DFT results

Compound	Symmetry	Theory	Volume [Å³/atom]
CsCl-type ScCd	-	GGA-PBEsol	21.2
cubic GeHfO3	Pm-3m	GGA-PBEsol	13.5